Computed values

r²SCAN predicts that LaFeCo3B (P6/mmm, hexagonal) has a mean interband ε″ (800–2500 nm) of 36.
r²SCAN predicts that Ag3Mg(AsO4)2 (P1, triclinic) has a CBM effective mass of 3.90 m_0.
r²SCAN predicts that SrLa3Mg4 (Pmmm, orthorhombic) has an interband contribution to ε2 at 3 eV of 9.2 and an interband contribution to ε2 at 5 eV of 3.9.
r²SCAN predicts that Ni3Zn2 (R-3m, rhombohedral) has a spectral reflectance R(λ) at 450 nm of 44 %, a spectral reflectance R(λ) at 550 nm of 54 %, a spectral reflectance R(λ) at 633 nm of 58 % and a spectral reflectance R(λ) at 650 nm of 58 %.
r²SCAN gives perovskite GdGaO3 a number of electrons in occupied 4p states per Ga atom of 0.7, a barycentre of the filled part of the Ga 4p band referenced to the valence band edge Ev of -3.30 eV, a number of electrons in occupied 2p states per O atom of 4.9 and a barycentre of the filled part of the O 2p band referenced to the valence band edge Ev of -1.71 eV.
r²SCAN gives MgPdCu (Cm, monoclinic) an interband contribution to ε2 at 0.5 eV of 53, an interband contribution to ε2 at 0.75 eV of 41, an interband contribution to ε2 at 1 eV of 30, an interband contribution to ε2 at 1.25 eV of 19, an interband contribution to ε2 at 1.5 eV of 14 and an interband contribution to ε2 at 2 eV of 12.
r²SCAN predicts that ordered MgGa3.75Al0.25 (P4/mmm, tetragonal) has an unscreened free-electron (Drude) plasma energy of 9.02 eV, a minimum unscreened ħω_p over polarizations of 8.42 eV, a position of the lowest plasmon resonance of 13.77 eV, a localized surface plasmon resonance quality factor −ε1/ε2 at 633 nm of 2.4, an absorptance averaged over the solar spectrum in the opaque limit of 10 % and a luminous transmittance T_lum for a 10 nm thin film of 10 %.
r²SCAN gives Mg14NbBi (P-6m2, hexagonal) a number of electrons in occupied 4d states per Nb atom of 5.3, a DOS-weighted average of E − EF over occupied Nb 4d states of -1.20 eV, a number of electrons in occupied 6s states per Bi atom of 1.9, a DOS-weighted average of E − EF over occupied Bi 6s states of -11.53 eV, a number of electrons in occupied 6p states per Bi atom of 4.7 and a DOS-weighted average of E − EF over occupied Bi 6p states of -3.38 eV.
r2SCAN+U predicts that Sr(VO)2(PO4)2 (Fdd2, orthorhombic) has a band gap pressure coefficient of -22.5 meV/GPa, a computed band gap volume deformation potential of 2.57 eV, a computed hydrostatic deformation potential of the lowest direct gap (dE/d ln V) of 3.07 eV, a logarithmic derivative of the magnetic moment with respect to volume of 0.33 and a bulk modulus of 114 GPa.
r²SCAN gives La2Ir2In3 (C2/m) a principal EFG component Vzz at the La site of -12.5 ×10²¹ V/m², a La-site field-gradient asymmetry parameter of 0.45, an abs(CQ) for La of 62.4 MHz and a highest La NQR frequency of 13.1 MHz.
r2SCAN+U predicts that MnCr3(PO4)6 (P1, triclinic) has an effective mass of holes in a direction inclined at 23° to [01−1] of 4.9 m_0, an effective mass of holes at 12° to the ab-plane normal of 10 m_0 and a valence-band hole effective mass at an angle of 5° to a of 19 m_0.
r2SCAN+U+rVV10 gives K4MnRu4(CO3)8·8H2O (P-1, triclinic) a bulk elastic modulus of 32 GPa.